{"formula": "Cu2S3Si", "case": "film, in (010) orientation,, thickness ≈ 11 Å, indices referred to the ordered cell, Te substituted for the outermost S", "xc": "TASK", "DOS near E_F (about ±0.2 eV) [states/eV per atom]": 0.124}
{"formula": "SnSiTe3", "sg": "P-31m", "xc": "LDA", "DOS near E_F (about ±0.2 eV) [states/eV per atom]": 0.415}
{"formula": "Ti-Ta-Mo compound Ti2TaMo3", "sg": "P3m1", "case": "(11-20) slab, film thickness 9.1 Å", "xc": "r²SCAN+SOC", "DOS near E_F (about ±0.2 eV) [states/eV per atom]": 1.056}
{"formula": "Ba-Ir-Sn compound BaIr2Sn2", "case": "film, in (010) orientation,, thickness ≈ 12 Å, indices referred to the ordered cell, Pb substituted for the outermost Sn", "xc": "HSE06", "DOS near E_F (about ±0.2 eV) [states/eV per atom]": 0.429}
{"formula": "Ti-Mo compound TiMo8", "sg": "C2/m", "case": "(1 0 0) slab, film thickness 18.0 Å", "xc": "PBEsol", "DOS near E_F (about ±0.2 eV) [states/eV per atom]": 0.658}
{"formula": "AsHfP", "sg": "P4/nmm", "case": "(1 0 0) slab, film thickness 10.7 Å", "xc": "PBEsol", "remark": "doubtful", "DOS near E_F (about ±0.2 eV) [states/eV per atom]": 0.414}
{"formula": "CoTi2Ge2", "sg": "P4/mbm", "case": "(100) surface, 9.1 Å film", "xc": "r²SCAN", "DOS near E_F (about ±0.2 eV) [states/eV per atom]": 0.512}
{"formula": "Pt-Pd-Au compound Pt4PdAu", "sg": "P4/mmm", "case": "(1 1 0) slab, film thickness 7.9 Å", "xc": "PBEsol", "DOS near E_F (about ±0.2 eV) [states/eV per atom]": 1.655}
{"formula": "Y-Pt-Zn-Al compound Y4PtZn2Al", "sg": "R-3m", "case": "(11-20) slab, film thickness 9.9 Å", "xc": "HSE06", "DOS near E_F (about ±0.2 eV) [states/eV per atom]": 0.603}
{"formula": "Mn-Pt-Ni compound Mn3Pt2Ni5", "sg": "Pmmm", "case": "(1 1 0) slab, film thickness 8.4 Å", "xc": "HSE06", "DOS near E_F (about ±0.2 eV) [states/eV per atom]": 0.237, "electron spin polarization in an energy window around E_F [%]": -33.18, "largest atomic spin magnetic moment [Bohr magnetons]": 4.218}
{"formula": "Fe-Ga-Al compound FeGa2Al6", "sg": "P-62m", "case": "(10-10) slab, film thickness 6.1 Å", "xc": "MS-B86bl", "DOS near E_F (about ±0.2 eV) [states/eV per atom]": 0.407, "electron spin polarization in an energy window around E_F [%]": -19.68, "largest atomic spin magnetic moment [Bohr magnetons]": 1.301}
{"formula": "Ti-Nb-Cu compound TiNb2Cu", "sg": "P4mm", "xc": "PBEsol", "DOS near E_F (about ±0.2 eV) [states/eV per atom]": 0.939, "average electron speed at the Fermi level [10⁵ m/s]": 3.392, "G_Hill [GPa]": 50.87, "modulus of elasticity (Hill average) [GPa]": 137.6, "C11 [GPa]": 220.9, "C12 [GPa]": 146.9}
{"formula": "yttrium copper phosphide YCu4P2", "sg": "P42/mnm", "case": "(0 0 1) slab, film thickness 3.7 Å", "xc": "HSE06", "DOS near E_F (about ±0.2 eV) [states/eV per atom]": 0.407}
{"formula": "Mo4ReS8Se2", "sg": "Cm", "case": "sheet, 1 layer", "xc": "HSE03", "remark": "doubtful: the average over energy may be far from the value at the Fermi level itself, and can even change the other way", "DOS near E_F (about ±0.2 eV) [states/eV per atom]": 0.287}
{"formula": "Hf2VS4Te2", "sg": "C2/m", "case": "sheet, 1 layer", "xc": "r²SCAN+D3(BJ)", "remark": "doubtful", "DOS near E_F (about ±0.2 eV) [states/eV per atom]": 0.270}
{"formula": "CHf6N5", "sg": "Cmmm", "case": "(0 1 0) slab, film thickness 20.4 Å", "xc": "r²SCAN+rVV10+SOC", "DOS near E_F (about ±0.2 eV) [states/eV per atom]": 0.249}
{"formula": "zirconium titanium chromium nitride Zr2Ti2CrN5", "sg": "I4mm", "case": "(1 1 0) slab, film thickness 6.6 Å", "xc": "r²SCAN", "remark": "not the ground state", "DOS near E_F (about ±0.2 eV) [states/eV per atom]": 0.297, "electron spin polarization in an energy window around E_F [%]": -1.09, "largest atomic spin magnetic moment [Bohr magnetons]": 2.899}
{"formula": "Zr2PdZn2", "sg": "P4/mbm", "case": "(101) surface, 10.0 Å film", "xc": "PBEsol", "DOS near E_F (about ±0.2 eV) [states/eV per atom]": 0.858}
{"formula": "Ca-Bi compound CaBi", "sg": "P4/mmm", "case": "(1 1 0) slab, film thickness 7.9 Å", "xc": "BEEF-vdW", "remark": "doubtful", "DOS near E_F (about ±0.2 eV) [states/eV per atom]": 0.910}
{"formula": "Ti2NbRh3", "sg": "P4/mmm", "case": "(110) surface, 4.1 Å film", "xc": "optB88-vdW", "DOS near E_F (about ±0.2 eV) [states/eV per atom]": 1.205}
{"formula": "Ba-Mg compound BaMg3", "sg": "P63/mmc", "case": "(0001) slab, film thickness 8.1 Å", "xc": "PBEsol", "remark": "doubtful", "DOS near E_F (about ±0.2 eV) [states/eV per atom]": 1.103}
{"formula": "W-Mo compound W3Mo", "sg": "P4/nmm", "case": "(1 0 0) slab, film thickness 9.4 Å", "xc": "r²SCAN", "DOS near E_F (about ±0.2 eV) [states/eV per atom]": 1.015}
{"formula": "YNbN2", "sg": "Pnma", "case": "(100) surface, 14.0 Å film", "xc": "r²SCAN", "DOS near E_F (about ±0.2 eV) [states/eV per atom]": 0.317}
{"formula": "Ti-Ir-In compound Ti3Ir2In3", "sg": "P-62m", "case": "(10-10) slab, film thickness 19.0 Å", "xc": "PBEsol", "DOS near E_F (about ±0.2 eV) [states/eV per atom]": 0.571}